2H-WSe2 (P63/mmc) with Ru on 4.17% of the W sites (6.7×10²⁰ cm⁻³), bulk layered crystal, periodic array of neutral dopants, at the undoped r2SCAN+rVV10 lattice, site symmetry mm2, no spin-orbit coupling | TASK on r²SCAN+rVV10 geometries (remark: not checked against measurements; another form is close in energy, and other methods may prefer it) | computed mean energy of the lowest impurity band in the gap (above the valence band edge) 0.56 eV | computed bottom of the lowest impurity band in the gap (above the valence band edge) 0.47 eV | computed top of the lowest impurity band in the gap (above the valence band edge) 0.61 eV | filling of the lowest impurity band in the gap 100 % | share on Ru of the lowest impurity band in the gap 21 % | share on Ru's neighbors of the lowest impurity band in the gap 12 %
In2O3 (Ia-3) with Se on 4.17% of the O sites (1.9×10²¹ cm⁻³), periodic array of neutral dopants, at the undoped r2SCAN lattice, no spin-orbit coupling | TASK on r²SCAN geometries (remark: not checked against measurements) | computed mean energy of the lowest impurity band in the gap (above the valence band edge) 0.21 eV | computed bottom of the lowest impurity band in the gap (above the valence band edge) 0.14 eV | computed top of the lowest impurity band in the gap (above the valence band edge) 0.27 eV | filling of the lowest impurity band in the gap 100 % | share on Se of the lowest impurity band in the gap 26 % | share on Se's neighbors of the lowest impurity band in the gap 8 %